First-principles data

[r2SCAN] Mg impurity in the (111) Σ7 twist grain boundary of FCC Cu, one solute atom per 1.16 nm² (remark: not checked against measurements): segregation energy to the free surface, referenced to a substitutional solute in bulk Cu, most favourable site on either fracture surface (negative favours segregation) = -0.60 eV